crystal & symmetry & system & theory & remark & result \\
\hline
ScAl2N3 & I-4m2 & -2.25% uniaxial strain along [100], other dimensions held & DFT-r2SCAN & - & E$_{strain}$ 6.963 meV per atom; uniaxial stress (tension positive) -8.296 GPa \\
CuAlTe2 & I-42d & +3% biaxial strain in the (100) plane & DFT-r2SCAN & - & E$_{strain}$ 10.87 meV per atom; mean biaxial stress (tension positive) 2.056 GPa \\
trigonal Ba$_3$OS$_2$ & P-3m1, #164 & +2.4% strain along [1-100], no Poisson relaxation & DFT-PBEsol & - & E$_{strain}$ 3.478 meV per atom; uniaxial stress (tension positive) 1.622 GPa \\
tetragonal Al$_2$CO & I-42d, #122 & [100] axis strained uniaxially by +1% & PET-OMAD-S (machine-learned potential) & - & E$_{strain}$ 0.352 meV per atom; uniaxial stress (tension positive) 0.959 GPa \\
rhombohedral AgNO$_3$ & R-3c, #167 & +3% [0001]/[11-20] shear strain & DFT-PBEsol & - & E$_{strain}$ 0.376 meV per atom; σ$_{shear}$ 0.314 GPa \\
rhombohedral InAl$_3$P$_2$Sb$_2$ & R3m, #160 & biaxially strained by +1.5% in the (0001) plane & optB88-vdW & - & E$_{strain}$ 4.610 meV per atom; mean biaxial stress (tension positive) 1.770 GPa \\
AgHg2InSe4 & I-42m & -1% biaxial strain in the (001) plane & PET-MAD-S 1.6 (machine-learned potential) & - & E$_{strain}$ 0.576 meV per atom; mean biaxial stress (tension positive) -0.320 GPa \\
thortveitite-type Y$_2$Si$_2$O$_7$ & - & biaxially strained by +0.75% in the (100) plane & vdW-DF3-opt2 & - & E$_{strain}$ 0.789 meV per atom; mean biaxial stress (tension positive) 1.382 GPa \\
hexagonal CaZnOS & P6$_3$mc, #186 & [11-20] axis strained uniaxially by +1.5% & SCAN+rVV10 & - & E$_{strain}$ 1.068 meV per atom; uniaxial stress (tension positive) 1.432 GPa \\
BeCdGeOS₃ & P1, no. 1 & (010) biaxial strain, ε = +2% & DFT-r2SCAN & - & E$_{strain}$ 5.080 meV per atom; mean biaxial stress (tension positive) 2.134 GPa \\
β-BeO & - & +2% strain along [110], no Poisson relaxation & Tersoff (force field) & doubtful: the cell isn't fully relaxed & E$_{strain}$ 3.143 meV per atom; uniaxial stress (tension positive) 5.800 GPa \\
rhombohedral Zn$_2$Ga$_2$O$_5$ (zinc gallium oxide) & R3m, #160 & biaxially strained by -3% in the (10-10) plane & MACE-MPA-0 (machine-learned potential) & - & E$_{strain}$ 12.83 meV per atom; mean biaxial stress (tension positive) -6.002 GPa \\
orthorhombic Sb$_2$Se$_3$ & Pnma, #62 & biaxially strained by -3% in the (100) plane & DFT (LDA) & - & E$_{strain}$ 12.38 meV per atom; mean biaxial stress (tension positive) -2.470 GPa \\
Be4SO3 & Amm2 & -2% biaxial strain in the (001) plane & DFT-r2SCAN & - & E$_{strain}$ 7.853 meV per atom; mean biaxial stress (tension positive) -7.300 GPa \\
orthorhombic KAuO$_2$ (potassium gold oxide) & Cmcm, #63 & biaxially strained by -1.5% in the (001) plane & optB88-vdW & - & E$_{strain}$ 1.936 meV per atom; mean biaxial stress (tension positive) -1.104 GPa \\
orthorhombic PbCdSn$_2$Se$_4$ (lead cadmium tin selenide) & Pmmm, #47 & +1.12% [100]/[010] shear strain & LAK & - & E$_{strain}$ 0.205 meV per atom; σ$_{shear}$ 0.196 GPa \\
tetragonal SiS$_2$ & I-42d, #122 & biaxially strained by +1.6% in the (100) plane & DFT-r2SCAN & - & E$_{strain}$ 2.602 meV per atom; mean biaxial stress (tension positive) 1.213 GPa \\
trigonal Ge$_3$SeTe$_2$ & P3m1, #156 & biaxially strained by +1.2% in the (0001) plane & DFT-r2SCAN & - & E$_{strain}$ 2.188 meV per atom; mean biaxial stress (tension positive) 1.095 GPa \\
wurtzite CdSe & - & [1-100] axis strained uniaxially by -1% & DFT-PBEsol & - & E$_{strain}$ 0.400 meV per atom; uniaxial stress (tension positive) -0.413 GPa \\
monoclinic InGaSTe$_2$ & Cc, #9 & biaxially strained by -1.5% in the (001) plane & DFT-r2SCAN & - & E$_{strain}$ 2.570 meV per atom; mean biaxial stress (tension positive) -0.908 GPa \\
rhombohedral Sb$_2$S$_2$Te & R-3m, #166 & biaxially strained by -1.5% in the (0001) plane & r2SCAN+D3(BJ) & - & E$_{strain}$ 3.853 meV per atom; mean biaxial stress (tension positive) -1.538 GPa \\
trigonal ScInAlN$_3$ (scandium indium aluminum nitride) & P3m1, #156 & biaxially strained by +1% in the (0001) plane & PET-OMat-S (machine-learned potential) & - & E$_{strain}$ 3.089 meV per atom; mean biaxial stress (tension positive) 4.433 GPa \\
orthorhombic Ga$_2$Al$_2$PAs$_3$ & Fmm2, #42 & biaxially strained by +0.75% in the (001) plane & r2SCAN+D4 & - & E$_{strain}$ 0.978 meV per atom; mean biaxial stress (tension positive) 0.942 GPa \\
rutile SnO$_2$ & - & biaxially strained by +2.4% in the (110) plane & rigid-ion Morse (force field) & - & E$_{strain}$ 20.62 meV per atom; mean biaxial stress (tension positive) 10.93 GPa \\